1. monoclinic Sc3AlIn2N6 (space group Cm): DFT (r2SCAN) (remark: doubtful) harmonic average of the effective mass of holes over crystal directions 0.645 m₀